Simulation summary

Crystal & Case & Functional & Remark & E_ads of the molecule (negative = bound) [eV] \\
\hline
clean (0001) facet of Ru & bis(ethylcyclopentadienyl)ruthenium adsorbed on a full inhibitor layer of butylsilane (bound by SiH3(nBu) → SiC4H10* + H2; 6.3 per nm²), surface cell area 1.57 nm² & rev-vdW-DF2//r2SCAN+rVV10 & not checked against measurements; the reference layer relaxed to a lower form & -0.62 \\
amorphous HfO2 film surface with an areal OH density of 6.7/nm² & tetraisopropoxohafnium adsorbed on a full inhibitor layer of bis(dimethylamino)dimethylsilane (bound by SiMe2(NMe2)2 + H* → SiC4H12N* + C2H7N; 1.7 per nm²), surface cell area 1.19 nm² & ωB97M-V//r2SCAN+rVV10 & not checked against measurements; crowded by its periodic images; one patch of a glass that a learned potential made & -1.14 \\
clean TiN(100) & Mo(CO)6 adsorbed on a full inhibitor layer of isopropanol (bound by iPrOH → C3H7O* + ½ H2; 5.0 per nm²), less one molecule per cell,, surface cell area 1.78 nm² & optB88-vdW//r2SCAN+rVV10 & not checked against measurements & -0.39 \\
amorphous Al2O3 film surface with an areal OH density of 7.2/nm² & bis(acetylacetonato)dicarbonylruthenium adsorbed, surface cell area 2.22 nm² & r2SCAN+rVV10 & not checked against measurements; one patch of a glass that a learned potential made; the slab has a lower form & -1.48 \\
amorphous MoO3 with 4.1 OH/nm² (model of the native oxide on Mo) & MoCl5 adsorbed on a full inhibitor layer of butylphosphonic acid (bound by BuPO3H2 + OH* → PC4H10O3* + H2O; 3.4 per nm²), surface cell area 1.46 nm² & rev-vdW-DF2//r2SCAN+rVV10 & not checked against measurements; includes a rearrangement of the surface; one patch of a glass that a learned potential made & -0.99 \\
W(110)-(2×1)-O (0.5 ML, threefold hollow sites) & MoCl5 adsorbed on a full inhibitor layer of aniline (bound by aniline → C6H6N* + ½ H2; 3.5 per nm²), surface cell area 1.70 nm² & r2SCAN+rVV10 & not checked against measurements; the adsorbed precursor is ionized, so this holds only at about one per cell & -1.00 \\
clean (111) facet of Cu & bis(ethylcyclopentadienyl)ruthenium adsorbed on a full inhibitor layer of butyltrihydroxysilane (bound by Si(nBu)(OH)3 → SiC4H11O3* + ½ H2; 5.4 per nm²), surface cell area 1.48 nm² & rev-vdW-DF2//r2SCAN+rVV10 & not checked against measurements; the reference layer relaxed to a lower form & -0.45 \\
amorphous SiO2 film surface with an areal OH density of 4.1/nm² & HfCl4 adsorbed on a full inhibitor layer of (tert-butyl)(dimethylamino)dimethylsilane (bound by SiMe2(tBu)(NMe2) + H* → SiC6H15* + C2H7N; 2.1 per nm²), less one molecule per cell,, surface cell area 1.45 nm² & optB88-vdW//r2SCAN+rVV10 & not checked against measurements; one patch of a glass that a learned potential made; the slab has a lower form & -1.19 \\
amorphous Si3N4 with 4.3 NH2 and 4.3 NH per nm² & MoCl5 adsorbed on a full inhibitor layer of butyltrihydroxysilane (bound by Si(nBu)(OH)3 + NH2* → SiC4H11O3* + NH3; 3.4 per nm²), 1.16 nm² cell & HSE06-D3(BJ)//r2SCAN+rVV10 & not checked against measurements; its electronic state is in doubt; one patch of a glass that a learned potential made; the slab has a lower form & -0.68 \\
AlN(0001), with NH2 on three in four of the top Al atoms and NH3 on the rest, carrying the product of N-H* + Ru(acac)2(CO)2 → N-Ru(acac)(CO)2* + Hacac & H2 adsorbed, surface cell area 1.00 nm² & rev-vdW-DF2//r2SCAN+rVV10 & not checked against measurements; the polar slab has an unscreened field; the precursor's own reaction is doubtful & -0.07 \\
wurtzite CoO(0001) with 5.7 bridging OH per nm² (a model of cobalt's native oxide) & tricarbonyl(trimethylenemethane)ruthenium adsorbed on a full inhibitor layer of ethanol (bound by EtOH + OH* → C2H5O* + H2O; 5.7 per nm²), less one molecule per cell,, 1.40 nm² cell & rev-vdW-DF2//r2SCAN+rVV10 & not checked against measurements; this method nearly closes the oxide's gap & -0.29 \\
2×1 reconstruction of the Si0.5Ge0.5 (100) surface terminated with one hydrogen per dimerized atom & MoOCl4 adsorbed, surface cell area 1.22 nm² & rev-vdW-DF2//r2SCAN+rVV10 & not checked against measurements; an electron probably moves on adsorption; one random arrangement of the alloy & -0.84 \\
Ru(0001) surface covered by disordered RuO2 with 3.8 OH/nm² (Ru native-oxide model) & MoCl5 adsorbed on a full inhibitor layer of butanethiol (bound by BuSH + OH* → C4H9S* + H2O; 3.8 per nm²), less one molecule per cell,, surface cell area 1.57 nm² & optB88-vdW//r2SCAN+rVV10 & not checked against measurements; it binds more strongly between the inhibitors; its electronic state is in doubt; one patch of a glass that a learned potential made; the adsorbed precursor is ionized, so this holds only at about one per cell; the reference layer relaxed to a lower form & -1.23 \\
amorphous Si2N2O with 1.7 NH2, 3.4 OH and 3.4 NH per nm² & bis(ethylcyclopentadienyl)ruthenium adsorbed on a full inhibitor layer of (dimethylamino)trimethylsilane (bound by SiMe3(NMe2) + H* → SiC3H9* + C2H7N; 2.5 per nm²), less one molecule per cell,, 1.18 nm² cell & optB88-vdW//r2SCAN+rVV10 & not checked against measurements; one patch of a glass that a learned potential made; the slab has a lower form & -0.98 \\
amorphous InGaZnO4 film surface with an areal OH density of 6.9/nm² & tricarbonyl(2,3-dimethylbutadiene)ruthenium adsorbed, surface cell area 1.16 nm² & ωB97M-V//r2SCAN+rVV10 & not checked against measurements; one patch of a glass that a learned potential made; the slab has a lower form & -0.93 \\